Calculated properties

BN [F-43m], C on N's site next to interstitial H, charge 0, Cs symmetry, local vibrational mode: the highest of 2, mainly a stretch of C-H by r²SCAN -> H→D isotope shift of the defect's harmonic vibrational frequency -855.1 cm-1, harmonic frequency ratio r = ω(H)/ω(D) for deuterium substitution of the defect's hydrogen 1.360, ¹²C→¹³C isotope shift of the harmonic frequency for the defect's C atom -9.2 cm-1
reactant complex of the gas-phase ligand exchange AlHCl2 + AlH3 → AlH2Cl + AlH2Cl, spin multiplicity 1 by ωB97X-D3(BJ) -> ΔS with respect to the free reactants at 298 K and 1 bar -149.2 J/(mol K), interatomic distance of the additional Al···Al contact between the reactants 2.56 angstrom, Mayer bond order for the extra Al-Al bond linking the two reactants 0.40, r_H–Al (extra reactant–reactant bond) 1.75 angstrom, MBO(H–Al) for the additional bond between reactants 1 and 2 0.45, Hirshfeld fragment charge (first reactant) -0.05 e
YAl3N4 [Cm], Bi on Al's site, an ordered alloy, on the 2a site with 4 N neighbours at a mean 1.96 Å by G0W0@r²SCAN + r²SCAN relaxation energies (remark: spin-orbit coupling matters here, and is left out; the host's gap may be too narrow; not converged with the cell's size; not checked against measurements) -> (2+/+) level relative to the valence band maximum 0.87 eV, (+/0) level relative to the valence band maximum 1.43 eV
sapphire (aluminium oxide), Agᵢ, charge-state-specific ground-state geometry by HSE06 (remark: the same atoms are lower as another defect; not checked against measurements) -> ΔV_rel (q = +3, E_F = E_V) 20.8 Å^3, relaxation volume at charge +3, Fermi level at the bottom of the conduction band 45.5 Å^3
amorphous indium gallium oxide with an atomic In:Ga ratio of 1:2, Ga atom (bonded to 6 O; 3.85 Å from the defect) at an O vacancy holding one H (charge -1; as H on metal; the missing O was bonded to 2 In and 1 Ga; nearest metals In at 1.6 Å, Ga at 1.8 Å, In at 2.5 Å, Ga at 3.1 Å and Ga at 3.3 Å) by r²SCAN (remark: not checked against measurements; a learned potential made the glass; metals trap two of the electrons, and in HSE06 such forms are almost never as stable as charge +1; without the cell's charged background, about 0.2 eV higher per unit of positive charge; with the core hole its sign may differ) -> Ga 1s binding energy shift in the initial-state approximation, relative to the Ga mean in the pristine film -0.30 eV, Ga 1s binding energy shift without final-state effects, relative to the same atom in the absence of the defect -0.18 eV
ZrSiO4 [I41/amd], interstitial Ru by DD-RSH-CAM (remark: a lower state may be missing; a charge may not be stable; the carriers may be the host's own; a further charge may be stable; this method missed its lab check) -> minimum stable charge state -4 e
splitting of the Si–Br bond in Si(SiH₃)₃–Br (a cluster mimicking Si after halogen-based etching) by molecular water under aqueous conditions, 1 M etchant, no further explicit water, direct path not via an adduct by PBE0-D3(BJ)/SMD//B3LYP-D4 (remark: this method missed its lab check; no saddle was found, so a constrained structure stands in for it) -> free energy of activation (ΔG‡) measured from the separate reactants for replacing the Si-Br bond with Si-O at 25 °C 114.0 kJ/mol
trigonal tantalum heminitride (Ta₂N) [P3̄m1, No. 164], freestanding NW (wire axis ∥ [101̄0], D = 0.44 nm), Ta₄N₂ per period, 6 atoms in total by PBEsol on rescaled r²SCAN geometries (remark: not checked against measurements) -> formation energy per atom relative to the parent bulk crystal at 0 K 2.478 eV atom⁻¹, effective surface energy γ_eff at 0 K (excess energy per nominal area) 3.28 J m⁻²